DFT-r2SCAN run on CrAs2 [C2/m], [001] axis strained uniaxially by +1.5% finished: maximum first-shell Cr–neighbour separation r_max = 2.881 Å, strain averaged over the two transverse directions = -0.326 %
DFT-PBEsol run on CrAu4 [C2/m], +3% (001) biaxial strain finished: maximum first-shell Cr–neighbour separation r_max = 2.919 Å, strain component in the direction normal to (001) = -3.541 %
DFT-r2SCAN run on Ti2Cr [Cmcm], -1.5% biaxial strain in the (001) plane finished: maximum first-shell Cr–neighbour separation r_max = 2.433 Å, strain component in the direction normal to (001) = 1.462 %